Task: estimate the HSE06 result for a zirconium atom occupying a titanium lattice site in Ti<sub>2</sub>Rh<sub>6</sub>B in Fm-3m (1-in-8 replacement).
Answer: energy of substitution -0.70 eV

Q: What does r2SCAN give for Zn substituting for Mg in Li2CaMgCl6 in R3 (1 in 4)?
A: The energy of substitution is 2.58 eV.